According to GGA-PBEsol, akimotoite (MgSiO₃) (No. 148) has a rigidity modulus of 124 GPa and an E of 308 GPa. Measurements on it find a shear modulus of 132 GPa (ilmenite structure, 298 K, isotropic average). Measurements on MgSiO3 (phase not stated) find a Young's modulus of 90 GPa (ceramic).
According to r2SCAN+rVV10, Zn₃Mn₂Sb₄ (No. 160) has a net magnetization of 0.00 μ_B/atom.
According to r²SCAN, CuAl3O5 (P-3m1) has an E_form of -2.82 eV per atom.
According to r²SCAN, Ca2GaSnN3 (P4/nmm) has a net magnetization of 0.00 μ_B/atom.
At the r²SCAN level, Al₅CrTi₂ (No. 123) shows a largest atom-resolved magnetic moment of 2.77 μB, a saturation magnetisation μ_0M_s of 0.00 T, a magnitude of the spin polarization at the Fermi level of 0.00 % and a FM stabilisation energy against the most favourable competing order of -45 meV per magnetic atom.
At the r²SCAN level, Y₅Si₂ (No. 62) shows an atomic volume of 27.4 Å³ per atom.
At the r2SCAN+U level, CuCaO₂ (No. 63) shows a calculated density of 4.51 g/cm3 and a formation energy ΔEcp relative to the most competing phases of 18 meV atom⁻¹.
At the HSEsol level, In₂HgGeAs₄ (No. 121) shows a theoretical band-gap energy of 0.00 eV.